Simulation summary

We ran PBEsol on AlN3Sc2 (P2/m, monoclinic) (remark: doubtful: the gap is so narrow that the bands may be inverted) and found that its mean electron effective mass is 0.18 m_e.
When MgCd3 (I4/mmm) is calculated with PBEsol, the calculated band gap is 0.0 eV. In the lab, MgCd3 (DO_19, P63/mmc) shows a band gap of 0 eV (a metal, no gap).
We ran r2SCAN on Li2PbGeSeS3 (Cm) (remark: doubtful) and found that its hole mass (harmonic mean over directions) is 0.532 m_e.
We ran HISS on Nb2S8SnTi (P-1, triclinic) and found that its calculated band gap is 0.0 eV.
When AlNbRu2 (Fm-3m, cubic) (+0.5% (001) biaxial strain) is calculated with HSE06, the energy relative to the unstrained cell is 1.172 meV/atom and the mean in-plane stress, positive in tension is 2.600 GPa.
We ran vdW-DF-cx on Ba2CuFO2 (R-3m, rhombohedral) and found that its lowest optical phonon at the zone centre (negative if imaginary) is 45.67 cm⁻¹.
We ran r2SCAN on BaP2RhTi (F222, orthorhombic) and found that its calculated band gap is 0.0 eV.
We ran r2SCAN on AuBa2N (R-3m, rhombohedral) and found that its calculated smallest direct gap is 0.774 eV.
When Al2BiLiO6 (R3, rhombohedral) is calculated with MACE-MPA-0+D3(BJ) (machine-learned potential), the volume is 10 Å³/atom.
We ran PET-OMAD-S (machine-learned potential) on AuCa2Sn (P4/mmm, tetragonal) (remark: without LO-TO splitting) and found that its highest zone-center phonon frequency is 185 cm-1.
We ran LAK on SrNbIr2Al (I-4m2) and found that its calculated band gap is 0.0 eV.
We ran PBEsol on Ca3AlO (Pm-3m) (+1% uniaxial strain along [110]) (remark: doubtful: the k-mesh, or the interpolation on it, may be too coarse) and found that its volume is 22 Å³/atom.
When Cl6Cs2LiRh (P-3m1, trigonal) is calculated with r2SCAN (remark: without LO-TO splitting), the highest zone-center phonon frequency is 340 cm-1.
We ran r2SCAN on Ti2InGa (P4/mmm) and found that its phonon-limited resistivity at 300 K is 17 μΩ cm.
We ran MACE-MPA-0 (machine-learned potential) on CrLi2S4Ti (P2/m, monoclinic) (remark: without LO-TO splitting) and found that its highest zone-center phonon frequency is 303 cm-1.
We ran PET-OMat-S (machine-learned potential) on Ti6N (P-31m) (+1.5% biaxial strain in the (0001) plane) (remark: without LO-TO splitting) and found that its highest zone-center phonon frequency is 535 cm-1.
When CoRh2Zn (Cmmm, orthorhombic) (with the lattice vectors of IrRh2Zn) is calculated with HSE06, the net magnetic moment is 1.0 μB/atom.
We ran PBEsol+SOC on N3WZr2 (Immm, orthorhombic) and found that its density of states within about 0.2 eV of the Fermi level is 0.386 states/eV per atom.
When As2STeSe (P2/m) is calculated with rVV10, the formation energy is -0.1 eV/atom.
When Ag2CaSe2 (P-3m1, trigonal) is calculated with PET-OMAD-S (machine-learned potential), the elastic constant C44 is 21.42 GPa, the Poisson's ratio (Hill average) is 0.336, the longitudinal speed of sound in a polycrystal is 3.696 km/s, the transverse speed of sound in a polycrystal is 1.839 km/s and the elastic Debye temperature is 218.6 K.
We ran HSE06 on Cs2F5MoO (I4mm, tetragonal) (-1.2% (001) biaxial strain) and found that its lattice constant a is 6.510 Å, its lattice constant c is 9.368 Å, its density is 3.955 g/cm³, its mean distance to the nearest neighbour is 2.180 Å, its shortest distance from Mo to its first shell of neighbours is 1.688 Å and its longest distance from Mo to its first shell of neighbours is 1.688 Å.
When AlInMg6 (Amm2, orthorhombic) is calculated with PBEsol, the formation energy is 0.0 eV/atom.
We ran HSE06 on Ti3SiC (Pm-3m) (on the lattice of Ti3GaC) and found that its calculated band gap is 0.0 eV.
When Nb6NiPt (Pm-3, cubic) is calculated with HSE06, the density of states within about 0.2 eV of the Fermi level is 0.768 states/eV per atom, the shear modulus (Hill average) is 97.14 GPa, the Young's modulus (Hill average) is 252.8 GPa, the elastic constant C11 is 415.4 GPa, the elastic constant C12 is 110.1 GPa and the elastic constant C44 is 71.19 GPa.